substitutional fluorine impurity (F_O) in an amorphous oxide of In and Zn in the atomic ratio 1:2, average over sites
functional: HSE
remark: a learned potential made the glass; not checked against measurements; the sites that gave a value needn't be typical
energy change on filling the oxygen vacancy from ½F2 (charge 0 before and +1 after, Fermi level at the conduction band edge, negative if favourable): -4.37 eV

wurtzite ZnO with Be on 25% of the cation sites, stress-free, one quasi-random Zn36Be12O48 cell
functional: r²SCAN+rVV10
volume per cation: 20.55 Å3
unit-cell c/a ratio: 1.611
average internal parameter u: 0.3802

AlHI2 adsorbate on the Al/Co-terminated CoAl(110) facet
functional: RPBE//rev-vdW-DF2
remark: the same calculation in rev-vdW-DF2 missed its lab check; an adsorbate has partly split; some starts fell apart, so it may be short-lived
binding energy to the surface (negative if bound): -2.16 eV
formation energy referenced to solid Al and gas-phase HI and H2: -3.60 eV

silicon (100) surface, initially bare with p(2×2) buckled dimers, with 5.1 × 10¹⁴ Cl atoms/cm² adsorbed, removal of one surface atom as SiCl(g), 1.18 nm² slab cell
functional: HSE06//r²SCAN+rVV10
remark: not checked against measurements; an upper bound
energy of removal at the most favourable site found, using surface ligands where any are needed: 5.92 eV

C sitting interstitially at the (011) twin boundary in TiSi2 (C54 structure), boundary solute density of one atom per 1.13 nm², a, b and c assigned from shortest to longest axis
functional: RPBE
remark: not checked against measurements
segregation energy for the energetically preferred site, interstitial solute in bulk TiSi2 as reference (negative = stable segregation): -0.13 eV

bare Ru(0001), I atom (bonded to C, and to 3 Ru of the surface) of intact adsorbed EtI, coverage 0.99 per nm²
functional: RPBE ΔSCF on r²SCAN+rVV10 geometries
remark: its lab check passed, but had no case like this; at best metastable, as a reacted form is lower
EB(I 3d5/2) (EF = 0, calibrated to one experimental line): 620.64 eV

the gas-phase dissociation NiOF → NiO + F
functional: B2GP-PLYP-D3(BJ)//ωB97X-D3(BJ)
remark: not checked against measurements; the double hybrid and the other functionals disagree; spin-contaminated
0 K bond dissociation energy: 5.59 eV

amorphous Ga2O3, Ga atom (neighbours O at 1.83 and 1.91 Å; H at 1.56 Å; nearest metal Ga at 2.70 Å; 1.12 Å from the defect) at an O vacancy holding one H (charge 0; as H on metal; the missing O was bonded to 3 Ga; nearest metals Ga at 1.1 Å, Ga at 1.8 Å, Ga at 3.0 Å, Ga at 3.5 Å and Ga at 3.7 Å)
functional: r²SCAN
remark: not checked against measurements; a learned potential made the glass; this method's Ga and In couplings were 30 to 70% too small in two measured radicals; the isotropic part lacks core polarization; this form is never the stable one in HSE06
⁶⁹Ga isotropic hyperfine coupling constant: 76.0 MHz
⁶⁹Ga hyperfine tensor principal component with the smallest absolute value: 1.0 MHz
intermediate-magnitude principal value of the ⁶⁹Ga hyperfine tensor: -2.0 MHz
⁶⁹Ga hyperfine principal value (largest in magnitude): 229 MHz